trigonal V8Nb3Sb in No. 156 by r2SCAN -> nearest-neighbour V–V distance 2.48 Å, nearest-neighbour Nb–V distance 2.91 Å, nearest-neighbour V–Sb distance 2.96 Å
monoclinic ReRbCl6 in No. 15 by r²SCAN+rVV10 -> nearest-neighbour Re–Cl distance 2.31 Å, nearest-neighbour Rb–Cl distance 3.42 Å
tetragonal SnNi15Sb4 in No. 123 by r2SCAN -> nearest-neighbour Ni–Sb distance 2.59 Å, nearest-neighbour Ni–Ni distance 2.60 Å, nearest-neighbour Ni–Sn distance 2.61 Å
hexagonal TlAgCa in No. 187 by r2SCAN -> nearest-neighbour Ag–Tl distance 2.84 Å, nearest-neighbour Ca–Tl distance 3.36 Å
triclinic C14H28CoN2O16P4 in No. 2 by r²SCAN+rVV10 -> nearest-neighbour H–O distance 0.97 Å, nearest-neighbour N–H distance 1.03 Å, nearest-neighbour H–C distance 1.08 Å, nearest-neighbour C–C distance 1.39 Å, nearest-neighbour P–O distance 1.50 Å, nearest-neighbour Co–O distance 2.06 Å
TeBr2 in P1 by r²SCAN+rVV10 -> nearest-neighbour Te–Br distance 2.53 Å
cubic InPd6O8 in No. 225 by r2SCAN -> nearest-neighbour Pd–O distance 2.00 Å, nearest-neighbour In–O distance 2.28 Å
orthorhombic GaCu2Sr in No. 59 by r2SCAN -> nearest-neighbour Cu–Ga distance 2.49 Å, nearest-neighbour Sr–Cu distance 3.07 Å
monoclinic ScCuSe2 in No. 10 by r2SCAN -> nearest-neighbour Cu–Se distance 2.41 Å, nearest-neighbour Sc–Se distance 2.69 Å
trigonal Fe2Sr3GeO9 in No. 164 by r²SCAN+U -> nearest-neighbour Ge–O distance 1.89 Å, nearest-neighbour Fe–O distance 1.93 Å, nearest-neighbour Sr–O distance 2.71 Å
CaAg2Ga2 in P4/nmm by r2SCAN -> nearest-neighbour Ag–Ga distance 2.53 Å, nearest-neighbour Ca–Ag distance 3.27 Å
cubic GaPtCu2 in No. 216 by r2SCAN -> nearest-neighbour Cu–Cu distance 2.58 Å, nearest-neighbour Cu–Ga distance 2.58 Å, nearest-neighbour Cu–Pt distance 2.58 Å
monoclinic C2H7N in No. 14 by r²SCAN+rVV10 -> nearest-neighbour H–N distance 1.02 Å, nearest-neighbour C–H distance 1.09 Å
orthorhombic TiMgCs2Te4 in No. 70 by r²SCAN+rVV10 -> nearest-neighbour Ti–Te distance 2.62 Å, nearest-neighbour Mg–Te distance 2.76 Å, nearest-neighbour Cs–Te distance 3.89 Å
orthorhombic InY3O6 in No. 36 by r2SCAN -> nearest-neighbour In–O distance 2.02 Å, nearest-neighbour Y–O distance 2.23 Å
hexagonal ZnSc6Sb2 in No. 189 by r2SCAN -> nearest-neighbour Sc–Zn distance 2.74 Å, nearest-neighbour Sc–Sb distance 2.96 Å
SrPbSnBr6 in P42nm by r²SCAN+rVV10 -> nearest-neighbour Sn–Br distance 2.96 Å, nearest-neighbour Pb–Br distance 3.01 Å, nearest-neighbour Sr–Br distance 3.01 Å
orthorhombic Al2YLa2 in No. 71 by r2SCAN -> nearest-neighbour Al–Al distance 2.73 Å, nearest-neighbour La–La distance 3.12 Å, nearest-neighbour Y–Al distance 3.31 Å
CrAu14Ge in Amm2 by r2SCAN -> nearest-neighbour Au–Ge distance 2.85 Å, nearest-neighbour Au–Au distance 2.86 Å, nearest-neighbour Cr–Au distance 2.86 Å
Ba2Ga3Ge in Fmmm by r2SCAN -> nearest-neighbour Ga–Ga distance 2.49 Å, nearest-neighbour Ga–Ge distance 2.53 Å, nearest-neighbour Ba–Ge distance 3.53 Å
Sc2OBr3 in C2/m by r²SCAN+rVV10 -> nearest-neighbour Sc–O distance 2.06 Å, nearest-neighbour Sc–Br distance 2.70 Å
TlIO2Cl2 in Cmcm by r²SCAN+rVV10 -> nearest-neighbour I–O distance 1.80 Å, nearest-neighbour I–Cl distance 2.55 Å, nearest-neighbour Tl–O distance 2.69 Å
hexagonal SnCuSc in No. 186 by r2SCAN -> nearest-neighbour Cu–Sn distance 2.63 Å, nearest-neighbour Sc–Cu distance 2.77 Å
rhombohedral TlNa6F12 in No. 148 by r2SCAN -> nearest-neighbour F–F distance 1.99 Å, nearest-neighbour Tl–F distance 2.16 Å, nearest-neighbour Na–F distance 2.23 Å
orthorhombic SnCs2F4 in No. 63 by r2SCAN -> nearest-neighbour Sn–F distance 2.05 Å, nearest-neighbour Cs–F distance 3.01 Å
Ti2Te3Se in Pm by r²SCAN+rVV10 -> nearest-neighbour Ti–Se distance 2.54 Å, nearest-neighbour Ti–Te distance 2.75 Å
trigonal ReTlLiBr6 in No. 163 by r²SCAN+rVV10 -> nearest-neighbour Re–Br distance 2.52 Å, nearest-neighbour Li–Br distance 2.69 Å, nearest-neighbour Tl–Br distance 3.22 Å
triclinic MnBa2RbCl8 in No. 2 by r²SCAN+U+rVV10 -> nearest-neighbour Mn–Cl distance 2.29 Å, nearest-neighbour Ba–Cl distance 2.98 Å, nearest-neighbour Rb–Cl distance 3.33 Å
tetragonal CoMnYC2 in No. 119 by r2SCAN -> nearest-neighbour Co–C distance 1.94 Å, nearest-neighbour Mn–C distance 1.94 Å, nearest-neighbour Y–C distance 2.87 Å
monoclinic K3BAs2 in No. 15 by r²SCAN+rVV10 -> nearest-neighbour B–As distance 1.87 Å, nearest-neighbour K–B distance 3.08 Å
triclinic Cs2CuSe2O8 in No. 2 by r²SCAN+U -> nearest-neighbour Se–O distance 1.63 Å, nearest-neighbour Cu–O distance 1.94 Å, nearest-neighbour Cs–O distance 2.99 Å
rhombohedral Al4GdPr3O12 in No. 155 by r2SCAN -> nearest-neighbour Al–O distance 1.89 Å, nearest-neighbour Gd–O distance 2.35 Å, nearest-neighbour Pr–O distance 2.43 Å